According to r2SCAN+rVV10, tetragonal (P42/nmc) Hf0.5Zr0.5O2 with Sc on 6.25% of the cation sites and compensating vacancies on 1.56% of the O sites (clamped to the polar phase's (111) plane at +1% biaxial strain, in its own lowest orientation, one quasi-random Hf15Zr15Sc2O63 cell) (remark: the tetragonal cell is distorted, and is tetragonal only on average) has an effective coordination number of O of 3.3 and a mean bond distance of O to its bonded neighbours of 2.139 Å.

At the r2SCAN+rVV10 level, O-deficient, La-doped monoclinic Hf0.5Zr0.5O2 (P21/c), 6.25% of cation sites holding La and 1.56% of O sites empty for charge neutrality (in-plane cell vectors of the polar phase's (001) plane scaled by -3% biaxial strain, own orientation of lowest energy, one special quasi-random Hf15Zr15La2O63 cell) shows an effective coordination number of O of 3.3 and a mean bond distance of O to its bonded neighbours of 2.112 Å.

According to r2SCAN+rVV10, ZrO2 + 12.5 at.% Sc + 12.5 at.% Nb (cation basis), orthorhombic Pbca, antipolar (no applied stress, one SQS realization with cell contents Zr24Sc4Nb4O64) has an effective coordination number of O of 3.4 and a mean bond distance of O to its bonded neighbours of 2.128 Å.

At the r2SCAN+rVV10 level, Be-doped tetragonal (P42/nmc) Hf0.5Zr0.5O2 with Be on 3.12% of cation sites and compensating vacancies on 1.56% of O sites (in-plane cell vectors of the polar phase's (111) plane scaled by 0% biaxial strain, own orientation of lowest energy, one special quasi-random Zr16Hf15BeO63 cell) (remark: the tetragonal cell is distorted, and is tetragonal only on average) shows an effective coordination number of O of 3.2 and a mean bond distance of O to its bonded neighbours of 2.116 Å.

At the r2SCAN+rVV10 level, ZrO2 (polar orthorhombic, Pca2_1) co-doped with Al on 6.25% and Gd on 6.25% of cation sites, with charge-compensating vacancies on 3.12% of the O sublattice (no applied stress, one SQS realization with cell contents Zr28Al2Gd2O62) (remark: a more distorted form of the stress-free polar phase is lower) shows an effective coordination number of O of 3.2 and a mean bond distance of O to its bonded neighbours of 2.120 Å.

According to r2SCAN+rVV10, monoclinic (P21/c) Hf0.5Zr0.5O2 with Nb on 12.5% of the cation sites and N on 6.25% of the anion sites (stress-free, one quasi-random Hf14Zr14Nb4O60N4 cell) has an effective coordination number of O of 3.4, a mean bond distance of O to its bonded neighbours of 2.126 Å, an effective coordination number of N of 3.6 and a mean bond distance of N to its bonded neighbours of 2.112 Å.

According to r2SCAN+rVV10, tetragonal (P42/nmc) ZrO2 with Ge on 3.12% of the cation sites and Ti on 3.12% of the cation sites (stress-free, one quasi-random Zr30GeTiO64 cell) has an effective coordination number of O of 3.1 and a mean bond distance of O to its bonded neighbours of 2.116 Å.

At the r2SCAN+rVV10 level, the polar Pca2₁ phase of Hf0.5Zr0.5O2 with 6.25 cat.% Y and compensating vacancies on 1.56% of O sites ((111) film, +3% epitaxial strain, one Hf15Zr15Y2O63 SQS supercell) shows an effective coordination number of O of 3.3 and a mean bond distance of O to its bonded neighbours of 2.151 Å.

According to r2SCAN+rVV10, tetragonal (P42/nmc) Hf0.5Zr0.5O2 with In on 12.5% of the cation sites and compensating vacancies on 3.12% of the O sites (stress-free, one quasi-random Hf14Zr14In4O62 cell) has an effective coordination number of O of 3.4 and a mean bond distance of O to its bonded neighbours of 2.150 Å.

At the r2SCAN+rVV10 level, monoclinic (P21/c) Hf0.5Zr0.5O2 with Sr on 3.12% of the cation sites and compensating vacancies on 1.56% of the O sites (clamped to the polar phase's (001) plane at +2% biaxial strain, in its own lowest orientation, one quasi-random Zr16Hf15SrO63 cell) shows an effective coordination number of O of 3.4 and a mean bond distance of O to its bonded neighbours of 2.133 Å.

At the r2SCAN+rVV10 level, Ce-doped m-Hf0.5Zr0.5O2 (P21/c), 6.25 cat% Ce (in-plane cell vectors of the polar phase's (111) plane scaled by 0% biaxial strain, own orientation of lowest energy, one special quasi-random Hf15Zr15Ce2O64 cell) (remark: the monoclinic phase is strongly distorted) shows an effective coordination number of O of 3.2 and a mean bond distance of O to its bonded neighbours of 2.132 Å.

According to r2SCAN+rVV10, lanthanum and cerium co-doped monoclinic ZrO2 (P21/c) on 12.5% and 6.25% of cation sites respectively, with 3.12% of O sites vacant for charge compensation (no applied stress, one SQS realization with cell contents Zr26La4Ce2O62) has an effective coordination number of O of 3.3 and a mean bond distance of O to its bonded neighbours of 2.164 Å.

At the r2SCAN+rVV10 level, monoclinic (P21/c) Hf0.5Zr0.5O2 with Y on 6.25% of the cation sites and F on 3.12% of the anion sites (stress-free, one quasi-random Hf15Zr15Y2O62F2 cell) shows an effective coordination number of O of 3.4, a mean bond distance of O to its bonded neighbours of 2.139 Å, an effective coordination number of F of 2.9 and a mean bond distance of F to its bonded neighbours of 2.208 Å.

At the r2SCAN+rVV10 level, O-deficient, Sr-doped monoclinic Hf0.25Zr0.75O2 (P21/c), 3.12% of cation sites holding Sr and 1.56% of O sites empty for charge neutrality (no applied stress, one SQS realization with cell contents Zr24Hf7SrO63) shows an effective coordination number of O of 3.4 and a mean bond distance of O to its bonded neighbours of 2.139 Å.

At the r2SCAN+rVV10 level, polar orthorhombic Hf0.5Zr0.5O2 (space group 29) with a cation-site Ti fraction of 6.25% ((001) film, +2% epitaxial strain, one Hf15Zr15Ti2O64 SQS supercell) shows an effective coordination number of O of 3.2 and a mean bond distance of O to its bonded neighbours of 2.130 Å.

According to r2SCAN+rVV10, (Ta, N)-codoped ZrO2 in the antipolar Pbca structure (12.5% cation and 6.25% anion substitution, respectively) (no applied stress, one SQS realization with cell contents Zr28Ta4O60N4) has an effective coordination number of O of 3.4 and a mean bond distance of O to its bonded neighbours of 2.139 Å.

According to r2SCAN+rVV10, the polar Pca2₁ phase of Hf0.5Zr0.5O2 with 12.5 cat.% Nd and compensating vacancies on 3.12% of O sites (no applied stress, one SQS realization with cell contents Hf14Zr14Nd4O62) has an effective coordination number of O of 3.3 and a mean bond distance of O to its bonded neighbours of 2.147 Å.

At the r2SCAN+rVV10 level, O-deficient, Be-doped monoclinic Hf0.5Zr0.5O2 (P21/c), 3.12% of cation sites holding Be and 1.56% of O sites empty for charge neutrality (no applied stress, one SQS realization with cell contents Zr16Hf15BeO63) shows an effective coordination number of O of 3.3 and a mean bond distance of O to its bonded neighbours of 2.103 Å.

At the r2SCAN+rVV10 level, Hf0.5Zr0.5O2 (Pbcn, SG 60) with titanium at 25% of cation sites (no applied stress, one SQS realization with cell contents Hf12Zr12Ti8O64) shows an effective coordination number of O of 2.8 and a mean bond distance of O to its bonded neighbours of 2.044 Å.

At the r2SCAN+rVV10 level, antipolar orthorhombic (Pbca) Hf0.5Zr0.5O2 with C on 12.5% of the cation sites (stress-free, one quasi-random Hf14Zr14C4O64 cell) shows an effective coordination number of O of 2.8 and a mean bond distance of O to its bonded neighbours of 1.959 Å.

According to r2SCAN+rVV10, O-deficient, Tb-doped monoclinic Hf0.5Zr0.5O2 (P21/c), 12.5% of cation sites holding Tb and 3.12% of O sites empty for charge neutrality (no applied stress, one SQS realization with cell contents Hf14Zr14Tb4O62) has an effective coordination number of O of 3.4 and a mean bond distance of O to its bonded neighbours of 2.142 Å.

At the r2SCAN+rVV10 level, tetragonal (P42/nmc) Hf0.5Zr0.5O2 with Ba on 3.12% of the cation sites and compensating vacancies on 1.56% of the O sites (clamped to the polar phase's (001) plane at -1% biaxial strain, in its own lowest orientation, one quasi-random Zr16Hf15BaO63 cell) (remark: the tetragonal cell is distorted, and is tetragonal only on average) shows an effective coordination number of O of 3.3 and a mean bond distance of O to its bonded neighbours of 2.142 Å.

At the r2SCAN+rVV10 level, monoclinic (P21/c) ZrO2 with Y on 6.25% of the cation sites, Si on 3.12% of the cation sites and compensating vacancies on 1.56% of the O sites (stress-free, one quasi-random Zr29Y2SiO63 cell) shows an effective coordination number of O of 3.2 and a mean bond distance of O to its bonded neighbours of 2.109 Å.

According to r2SCAN+rVV10, polar orthorhombic (Pca21) HfO2 with La on 3.12% of the cation sites, Al on 3.12% of the cation sites and compensating vacancies on 1.56% of the O sites (stress-free, one quasi-random Hf30LaAlO63 cell) has an effective coordination number of O of 3.3 and a mean bond distance of O to its bonded neighbours of 2.121 Å.

At the r2SCAN+rVV10 level, O-deficient, Mg-doped monoclinic Hf0.5Zr0.5O2 (P21/c), 3.12% of cation sites holding Mg and 1.56% of O sites empty for charge neutrality (in-plane cell vectors of the polar phase's (111) plane scaled by +2% biaxial strain, own orientation of lowest energy, one special quasi-random Zr16Hf15MgO63 cell) shows an effective coordination number of O of 3.4 and a mean bond distance of O to its bonded neighbours of 2.127 Å.

According to r2SCAN+rVV10, tetragonal (P42/nmc) Hf0.5Zr0.5O2 with Si on 6.25% of the cation sites (clamped to the polar phase's (111) plane at -1% biaxial strain, in its own lowest orientation, one quasi-random Hf15Zr15Si2O64 cell) (remark: the tetragonal cell is distorted, and is tetragonal only on average) has an effective coordination number of O of 3.0 and a mean bond distance of O to its bonded neighbours of 2.074 Å.

According to r2SCAN+rVV10, Er-doped tetragonal (P42/nmc) Hf0.5Zr0.5O2 with Er on 6.25% of cation sites and compensating vacancies on 1.56% of O sites (in-plane cell vectors of the polar phase's (111) plane scaled by 0% biaxial strain, own orientation of lowest energy, one special quasi-random Hf15Zr15Er2O63 cell) has an effective coordination number of O of 3.4 and a mean bond distance of O to its bonded neighbours of 2.156 Å.

At the r2SCAN+rVV10 level, tetragonal (P42/nmc) Hf0.5Zr0.5O2 with Ca on 3.12% of the cation sites and compensating vacancies on 1.56% of the O sites (clamped to the polar phase's (001) plane at -2% biaxial strain, in its own lowest orientation, one quasi-random Zr16Hf15CaO63 cell) shows an effective coordination number of O of 3.3 and a mean bond distance of O to its bonded neighbours of 2.141 Å.

At the r2SCAN+rVV10 level, ZrO2, tetragonal, S.G. P42/nmc, cation sites 3.12% Sr and 3.12% W (no applied stress, one SQS realization with cell contents Zr30SrWO64) shows an effective coordination number of O of 3.2 and a mean bond distance of O to its bonded neighbours of 2.134 Å.

According to r2SCAN+rVV10, tetragonal (P42/nmc) Hf0.5Zr0.5O2 with Cd on 9.38% of the cation sites and compensating vacancies on 4.69% of the O sites (stress-free, one quasi-random Zr15Hf14Cd3O61 cell) (remark: the tetragonal cell is distorted, and is tetragonal only on average) has an effective coordination number of O of 3.5 and a mean bond distance of O to its bonded neighbours of 2.153 Å.

At the r2SCAN+rVV10 level, antipolar o-Hf0.5Zr0.5O2 (Pbca) with 12.5% Sm cation substitution compensated by 3.12% vacancies on the O sublattice (no applied stress, one SQS realization with cell contents Hf14Zr14Sm4O62) shows an effective coordination number of O of 3.3 and a mean bond distance of O to its bonded neighbours of 2.147 Å.

According to r2SCAN+rVV10, wurtzite ZnO with Li on 4.17% of the cation sites and Sc on 4.17% of the cation sites (stress-free, one quasi-random Zn44Li2Sc2O48 cell) has an effective coordination number of O of 4.0 and a mean bond distance of O to its bonded neighbours of 1.968 Å.